Simulation summary

MoSeTe, sheet, +3% biaxial strain in its plane | PBEsol (remark: doubtful) | electronic density of states near the Fermi level (within about 0.2 eV) 0.245 states/eV per atom